the reaction AlF2* → AlF* + F* on Al/Ir-terminated IrAl(110); rev-vdW-DF2 (remark: this method puts whole depositions too far uphill); surface reaction energy ΔE, each adsorbate in its own cell: 0.85 eV
third intermediate in the aqueous cleavage of the Zr-O bond of Zr(OH)3-OZr(OH)3 (a cluster model of ZrO2) by HF2⁻, 3 further explicit waters, etchant at 1 mol/L, a path on which the metal first binds the new group; at this point: with the bond whole and a new group other than water on the metal; ωB97M-V/SMD//B3LYP-D4; WBI of the Zr–O bond to the leaving group: 0.49; partial charge on the central Zr from IAO population analysis: 1.79 e; partial charge on the leaving oxygen from intrinsic atomic orbital analysis: -0.83 e
M-phase (P21/c) HfO2 (111) film with 5 layers of metal ions and vacuum on both sides, bare; r2SCAN+rVV10 (remark: the same calculation in HSE06 missed its lab check; the k-mesh can miss a band edge); bulk-referenced ionization potential (average of the two surfaces): 7.36 eV
nitrogen at the Σ5 (210)[001] symmetric tilt grain boundary in bcc molybdenum, one solute atom per 0.89 nm²; r²SCAN (remark: this method missed its lab check); ΔE_seg for the lowest-energy segregation site, bulk Mo interstitial reference (negative = attractive): -2.26 eV
am-Ga2O3, O atom (bonded to 3 Ga; 2.23 Å from the defect) at an O vacancy (charge +2; the missing O was bonded to 3 Ga; nearest metals Ga at 2.2 Å, Ga at 2.3 Å, Ga at 2.7 Å, Ga at 3.3 Å and Ga at 3.8 Å); r²SCAN (remark: not checked against measurements; a learned potential made the glass; without the cell's charged background, about 0.2 eV higher per unit of positive charge; with the core hole its sign may differ); O 1s BE shift (initial state only) vs. mean O BE of the defect-free film: 0.79 eV; O 1s binding energy shift in the initial-state approximation, relative to the same atom without the defect: 0.94 eV
the gas-phase dissociative ionization e⁻ + InMe(SiMe3) → In(SiMe3)⁺ + CH3 + 2 e⁻; B2GP-PLYP-D3(BJ)//ωB97X-D3(BJ) (remark: not checked against measurements); thermodynamic threshold energy at 0 K: 7.58 eV
isolated Ni⁰–As⁰ atom pair, lowest electronic state found, classical scattering by the repulsive part of the potential, As striking Ni at rest, by laboratory energy; scalar-relativistic r2SCAN (remark: not checked against measurements); S_n at 228 eV: 398 eV Å²; S_n at 683 eV: 771 eV Å²; S_n at 2276 eV: 1400 eV Å²; S_n at 6829 eV: 2120 eV Å²
Si vacancy near the interface of SiO2 on 4H-SiC(11-20), 3.8 Å into the 4H-SiC from interface 2, at a site bonded to 4 C; HSE06 (remark: one site in one model; the defect moves or rebonds away from this site; this method missed its lab check); position of the +2/+1 charge transition level relative to the valence-band maximum of 4H-SiC: 1.26 eV; E_C − ε(+2/+1) of 4H-SiC: 1.87 eV; (+2/+1) charge transition level above the VBM of amorphous SiO2: 3.38 eV; E_C − E_t (+2/+1, a-SiO2): 4.09 eV; position of the +1/0 charge transition level relative to the valence-band maximum of 4H-SiC: 2.04 eV; E_C − ε(+1/0) of 4H-SiC: 1.10 eV
single Ga atom on freestanding monolayer h-BN with a tetravacancy (one B and its three nearest neighbours missing); r2SCAN+rVV10 (remark: this method missed its lab check); binding energy at the most stable site, relative to the free atom (positive = bound): 1.25 eV; energy change on moving one Ga atom from the bulk to its most stable site: 1.78 eV; energy change from an adatom on the pristine sheet to the most stable site: -0.93 eV
a free-standing (010) film of 6 cation layers cut from antipolar orthorhombic (Pbca) Hf0.5Zr0.5O2, indexed on a 10.0 × 5.2 × 5.1 Å cell, Hf and Zr in alternate planes, at -1.5% biaxial strain, bare; r2SCAN+rVV10 (remark: not checked against measurements; the k-mesh can miss a band edge); bulk-referenced EA on the higher-vacuum-level side of the slab: 3.85 eV; electron affinity χ of the lower-E_vac face, referenced to the bulk conduction band minimum: 3.64 eV
bare β-Si3N4(0001) slab, etch step COF2(g) → COF (on 1 N and 1 Si) + F (on 1 Si) (COF2 breaking its C-F bond), 1.50 nm² cell; HSE06-D3(BJ)//r2SCAN+rVV10 (remark: not checked against measurements; the path starts from an adduct; the surface is metastable, as it has a lower form); energy change on adsorption of the intact reactant (negative if bound): -3.11 eV
a-SiO2 in the dried state (surface concentration of free OH: 1.4/nm²) with Si sites that are strained and exposed, reaction [C6H6N]* + Ru(tmm)(CO)3 → [C6H6N]Ru(tmm)(CO)2* + CO (Ru(tmm)(CO)3 = tricarbonyl(trimethylenemethane)ruthenium) at a full inhibitor layer of aniline (bound by aniline → C6H6N* + H*; 1.4 per nm²), less one molecule per cell,, 1.45 nm² cell; ωB97M-V//r2SCAN+rVV10 (remark: not checked against measurements; one patch of a glass that a learned potential made; the separated products may be too high; the slab has a lower form); energy of the separated products relative to the separated reactants: 1.10 eV
amorphous In-Ga-Zn-O (In:Ga:Zn = 1:4:1), O atom (bonded to 2 Ga and 1 Zn; 3.44 Å from the defect) at an O vacancy holding two H (charge 0; as two H on metals; the missing O was bonded to 3 Ga; nearest metals Ga at 1.8 Å, Ga at 2.0 Å, Ga at 2.4 Å, Ga at 2.8 Å and Zn at 3.2 Å); r²SCAN (remark: such values missed their lab check; a learned potential made the glass); ¹⁷O NMR quadrupolar coupling parameter C_Q: 5.02 MHz; electric field gradient asymmetry parameter: 0.67
PH3/Cu(100), clean surface, coverage 0.99 per nm², intact; RPBE; shortest bond length between an P atom of the adsorbate and an Cu atom of the surface: 2.29 Å
Si(100)-(2×1), with one H on each dimer atom, reaction Hacac → acac* + H* (by O-H scission, opening one of the surface's Si-Si bonds; Hacac = acetylacetone (enol)), 1.18 nm² cell, gas at 10 Pa; transition-state theory on HSE06-D3(BJ)//r2SCAN+rVV10 (remark: r2SCAN+rVV10 missed its lab check on sticking probabilities; the product can fall back, so it assumes a further step that takes 1 s; the saddle may be that of another motion; with estimated vibrations); log10 of the site-normalized net reaction rate in s⁻¹ at 150 °C, with competing channels neglected: -12.4; log10 of the site-normalized net reaction rate in s⁻¹ at 250 °C, with competing channels neglected: -10.2; log10 of the site-normalized net reaction rate in s⁻¹ at 350 °C, with competing channels neglected: -10.1; log10 of the site-normalized net reaction rate in s⁻¹ at 450 °C, with competing channels neglected: -10.6
amorphous InGaZnO4 generated with a cooling rate of 270 K/ps, O atom (bonded to 1 In, 2 Ga and 1 Zn; 3.55 Å from the defect) at interstitial H (charge -1; as H on metal; nearest metals In at 1.8 Å, In at 2.8 Å, Zn at 3.1 Å, Ga at 3.1 Å and Zn at 3.3 Å); LAK on r2SCAN geometries (remark: such values missed their lab check; a learned potential made the glass; usually not the lowest form at this charge); ¹⁷O NMR quadrupolar coupling parameter C_Q: -3.07 MHz
reaction Ti(CH3)2Cp2* + H* → Ti(CH3)2(Cp)* + CpH* on Al-terminated Al3Ti(110); r2SCAN+rVV10//rev-vdW-DF2 (remark: this method puts whole depositions too far uphill; may include the slab's own magnetism); surface reaction energy ΔE, each adsorbate in its own cell: -0.32 eV
gas-phase electron-impact dissociative ionization Te(SiH3)2 + e⁻ → SiH3⁺ + Te(SiH3) + 2e⁻; ωB97M-V//ωB97X-D3(BJ) (remark: not checked against measurements); thermodynamic threshold energy at 0 K: 10.65 eV
copper dialuminide in I4/mcm, argon interstitial, under 1 bar of Ar, if no compound forms; r²SCAN (remark: not checked against measurements; the small cell strains the interstitial, raising its energy); log10 of the equilibrium concentration of dissolved Ar in atoms per host atom at 100 °C: -90.9; log10 of the equilibrium concentration of dissolved Ar in atoms per host atom at 400 °C: -53.4; log10 of the equilibrium concentration of dissolved Ar in atoms per host atom at 800 °C: -36.0
B4 zinc oxide, titanium substitutional on zinc, charge +2, no free-carrier scattering, 1e20 defects/cm³, averaged over directions; r2SCAN + T-matrix and Boltzmann transport (remark: this method missed its lab check on dopants that give free carriers; the defect's scattering is probably a little low); lattice thermal conductivity at room temperature with defect scattering from force-constant changes only: 37.0 W/(m K)
surface step SiF* + H* → HF* + Si* over Si-terminated MoSi2(112) (tetragonal phase); harmonic transition-state theory on rev-vdW-DF2 (remark: this method missed its lab check on barriers); log10 of the site-normalized backward rate constant in s⁻¹ at unit coverages, 300 °C: 6.3
H-containing amorphous SiBCN (8 at.% H, simulated as Si28B24N54C8H10), one CO molecule; transition-state theory on PBE0-D3(BJ) on r2SCAN+rVV10 geometries (remark: not checked against measurements; the glass is a bond-switching model; may hold only below about 10^4 Pa; for the intact gas, which may also react with the glass; may be too low, as a cell with no path isn't counted; uncertain by an order of magnitude or more; a real film may be far more permeable); log₁₀[P/(mol m⁻¹ s⁻¹ Pa⁻¹)] for the dilute gas at 25 °C, 4-cell median: -31.4
ionization of aqueous C3H7NO3 to C3H6NO3⁻ and H⁺, ligand, in any protonation state: L-serinate; PBE0-D3(BJ)/SMD//B3LYP-D4 with no outer waters and a literature proton hydration energy (remark: the same calculation in ωB97M-V/SMD missed its lab check; the method's mean absolute error on like measurements is 3.8 log units); pKa (25 °C): 12.1
B3 (zinc blende) Al0.67Sc0.33N containing 12.5 at.% substitutional Mg (cation-site basis) and 4.17% compensating V_N (N-site basis), stress-free, one quasi-random Al26Sc16Mg6N46 cell; HSE06 on r2SCAN+rVV10 geometries (remark: not checked against measurements); VBM relative to wurtzite, aligned at the anions: -0.32 eV; conduction-band offset relative to the wurtzite phase, aligned at the anions: -0.09 eV
reaction Ru(cymene)(chd)* + O* → Ru(cymene)* + cyclo[CH(O)CH2CH2CHCHCH]* on Ru(0001), chd: 1,3-cyclohexadiene, cymene: p-cymene; rev-vdW-DF2 (remark: this method puts whole depositions too far uphill); surface reaction energy ΔE, each adsorbate in its own cell: -1.62 eV
Si_Hf–V_O complex at the 180° (010) domain wall in orthorhombic Pca2_1 HfO2, with the tetragonal pattern reversed and the polar layers in register, which is locally Pbca, charge 0, defect at (0, 0, 0) and (0.25, -0.25, -0.25) of the non-polar parent's cell, 3-fold O site, one defect per 53 Å² of wall, wall moving with oxygen crossing the cation plane; r2SCAN on r2SCAN+rVV10 geometries (remark: not checked against measurements); intrinsic domain-wall motion barrier (no defect) for the same wall area: 0.856 eV
amorphous InZnO_x (In/Zn = 1/3), Zn atom (neighbours O at 1.87, 1.87 and 1.89 Å; nearest metal Zn at 3.10 Å; 2.71 Å from the defect) at an O vacancy (charge +2; the missing O was bonded to 1 In and 3 Zn; nearest metals Zn at 2.0 Å, Zn at 2.3 Å, In at 2.6 Å, Zn at 2.7 Å and Zn at 3.3 Å); LAK on r2SCAN geometries (remark: such values missed their lab check; a learned potential made the glass); zinc-67 quadrupolar coupling C_Q: 58.4 MHz; electric field gradient asymmetry parameter: 0.04
tricarbonyl(1,3-cyclohexadiene)ruthenium adsorbed on bare β-Mo2N(001), coverage 0.69 per nm², intact; vdW-DF2 (remark: the same calculation in r2SCAN+rVV10 missed its lab check; the surface is metastable, as it has a lower form; at best metastable, as a reacted form is lower in r2SCAN+rVV10); energy of adsorption, negative when adsorption is favorable: -1.78 eV
amorphous In-Ga-Zn oxide (In:Ga:Zn = 2:1:3), In atom (bonded to 5 O; to 6 O without the defect; 2.45 Å from the defect) at an O vacancy holding two H (charge +2; as one H on metal and a hydroxyl; the missing O was bonded to 1 In and 2 Zn; nearest metals Zn at 1.9 Å, In at 2.2 Å, Zn at 2.4 Å, In at 3.1 Å and Zn at 3.6 Å); r²SCAN (remark: not checked against measurements; a learned potential made the glass; without the cell's charged background, about 0.2 eV higher per unit of positive charge; with the core hole its sign may differ); In 1s BE shift (initial state only) vs. mean In BE of the defect-free film: 0.32 eV; In 1s binding energy shift in the initial-state approximation, relative to the same atom without the defect: 0.43 eV
SiH2/Ir(111), clean surface, coverage 0.98 per nm², reacted: split into SiH (on Ir) and H (on Ir), 1 Si-H bond opened; rev-vdW-DF2 (remark: the same calculation in r2SCAN+rVV10 missed its lab check); reactive chemisorption energy, gas-phase reference (negative = exothermic): -4.97 eV
polar o-Hf0.5Zr0.5O2 with 6.25% of the cations replaced by Sc and 1.56% of the O sites left vacant as compensation, (001) film at +2% biaxial strain, one quasi-random Hf15Zr15Sc2O63 cell, lowest unconstrained path found for polarization reversal in 32 formula units; HSE06 on r2SCAN+rVV10 geometries (remark: not checked against measurements; the path passes a structure below both polar states); ΔE_sw (switching barrier): 7.0 meV per formula unit
gaseous Ti(NMe2)(OH)2⁺, singlet, cation of: (dimethylamido)dihydroxotitanium; ωB97X-D3(BJ); zero-point vibrational energy: 2.976 eV